Simulation summary

| compound | space group | case | expt. | functional | remark | IP [eV] |
|---|---|---|---|---|---|---|
| SnSiO<sub>4</sub> | Cmmm, #65 | (010)-oriented surface, thickness t = 13.0 Å | - | PBE | - | 7.27 |
| Sc<sub>2</sub>Te<sub>3</sub> | R-3m, #166 | 2D sheet, 3-layer slab | - | HSE06 | - | 5.53 |
| In<sub>2</sub>PAs | R3m, #160 | (11-20)-oriented surface, thickness t = 8.6 Å | - | PBE+D4 | - | 5.02 |
| Zn5Se4Te | I-4m2 | (100) surface, 8.3 Å film | - | LDA | - | 5.56 |
| Al<sub>4</sub>PAs<sub>2</sub>Sb | P3m1, #156 | (11-20)-oriented surface, thickness t = 6.1 Å | - | PBE0@PBE | - | 5.93 |
| chalcopyrite CuInS<sub>2</sub> | - | (110)-oriented surface, thickness t = 7.8 Å | CuInS2 (I-42d): ionisation energy 5.05 eV | HSE03 | - | 5.68 |
| Ge<sub>2</sub>SbBiS<sub>5</sub> | P3m1, #156 | 2D sheet, 2-layer slab | - | rev-vdW-DF2 | doubtful | 5.81 |
| 3R-InSe | - | 2D sheet, 3-layer slab | - | LDA | - | 5.70 |
| ScAlN<sub>2</sub> | R-3m, #166 | (11-20)-oriented surface, thickness t = 7.6 Å | - | PBE | - | 3.75 |
| NaSbO2 | C2/c | (001) surface, 6.6 Å film | - | r2SCAN | - | 4.95 |
| monoclinic Ag<sub>2</sub>CO<sub>3</sub> | - | (001)-oriented surface, thickness t = 4.9 Å | - | HSE06@PBE | - | 6.85 |
| delafossite AgInO<sub>2</sub> | - | (11-20)-oriented surface, thickness t = 6.6 Å | - | PBEsol | - | 5.22 |